Computed values

We ran r2SCAN on r2SCAN+rVV10 geometries on a free-standing (110) film of 8 cation layers cut from monoclinic (P21/c) HfO2 (with 1 H2O taken up on each face per 38 Å² cell) (remark: not checked against measurements) and found that its relative energy ΔE taking the bulk m-phase (P21/c) and isolated H2O at 0 K as zero is 242.0 meV per cation.
When the (Ga(Si)–P(Si)) defect complex in quartz (SiO2) in P3221, No. 154 (charge -1, spin 1/2, about C1 symmetry, nucleus: O with 1 P at 1.54 Å and 1 Ga at 1.83 Å, 1.54 Å from the atom with the most spin) is calculated with HSE06 hybrid DFT (remark: this charge is never the stable one), the ¹⁷O principal hyperfine coupling constant (smallest in magnitude) is -9.68 MHz, the ¹⁷O A-tensor eigenvalue of intermediate magnitude is -10.4 MHz, the largest-magnitude principal value of the ¹⁷O hyperfine tensor is -29.4 MHz and the core correction A_1c to the ¹⁷O Fermi-contact hyperfine coupling is 4.66 MHz.
When a C atom (in C6H15O3Si; bonded to 3 H and C; one of 3 alike) of the adsorbed product of the step O-H* + Si(OEt)4 → O-Si(OEt)3* + EtOH on amorphous InGaZnO4 surface at a coverage of 6.9 OH per nm² (adsorbate coverage of 0.86 per nm²) is calculated with r2SCAN+rVV10 (remark: one small patch, and a learned potential made the glass; the surface is metastable, as it has a lower form; the product may have lower forms), the d_C-H is 1.09 Å, the C–C bond length is 1.51 Å and the vertical distance above the highest heavy atom of the adsorbate-free surface is 2.7 Å.
When the surface reaction SiF2_ads → SiF_ads + F_ads on single-crystal Mo(110) is calculated with r2SCAN+rVV10//rev-vdW-DF2 (remark: not checked against measurements), the reaction energy E_rxn, non-interacting separate adsorbates is -0.56 eV.
We ran transition-state theory on r2SCAN+rVV10 on the reaction HfI4 → HfI4* (between the inhibitors) at a full inhibitor layer of bis(dimethylamino)dimethylsilane (bound by SiMe2(NMe2)2 → SiC6H17N2* + ½ H2; 1.9 per nm²) on clean ruthenium (0001) surface (1.57 nm² supercell, gas pressure 10 Pa) (remark: not checked against measurements; from a constrained structure, not a true saddle; the inhibitors move aside, over an unknown barrier; the top may be a constrained point on the way into the layer; with estimated vibrations) and found that its log₁₀ of the net reaction rate per surface site (s⁻¹) at 150 °C, side reactions ignored is -1.2, its log₁₀ of the net reaction rate per surface site (s⁻¹) at 250 °C, side reactions ignored is -1.2 and its log₁₀ of the net reaction rate per surface site (s⁻¹) at 350 °C, side reactions ignored is -1.2.
When the etch step (*Si)3Si• + C2F6(g) → (*Si)3SiF + CF3(CF2)(g) (the dangling bond taking F from C2F6) on Si(111) with one F on each top Si atom (surface unit cell of 1.15 nm²) is calculated with r2SCAN+rVV10, the interatomic Si-F distance in the activated complex (bond made by the reaction) is 1.98 Å, the interatomic F-C distance in the activated complex (bond cleaved by the reaction) is 1.70 Å and the lower bound for the TS imaginary mode (magnitude) is 659 cm⁻¹.
We ran transition-state theory on rev-vdW-DF2//r2SCAN+rVV10 on MoOF4 adsorbed on a full inhibitor layer of acetic acid (bound by AcOH + OH* → C2H3O2* + H2O; 5.4 per nm²), less one molecule per cell, on amorphous Al2O3 with 7.2 OH per nm² (1.11 nm² cell, gas at 10 Pa) (remark: not checked against measurements; a better pose may have been missed; one patch of a glass that a learned potential made; the reference layer relaxed to a lower form; the slab has a lower form; with estimated vibrations) and found that its common logarithm of the fraction of sites occupied by the intact molecule at equilibrium at 400 °C, disregarding reactions is -7.6.